First-principles data

- CaLa₃Pd₈ (R3m, rhombohedral): r²SCAN real part ε1 of the complex permittivity for 633 nm light -1.5, imaginary part of the dielectric function at 633 nm 19
- MgFeTeO₆ (P312, trigonal): r2SCAN+U effective mass of electrons 3.60 m_e